DFT results

| compound | symmetry | method | result |
|---|---|---|---|
| BiMo₂O₇ | P1̄ | r²SCAN+rVV10 | V/N 13 Å^3/atom |
| MnFeSe₂I | C2/m | r²SCAN+rVV10 | maximum local magnetic moment 4.31 μB; saturation magnetization 0.00 T; min(E_non-FM) − EFM -227 meV per magnetic atom |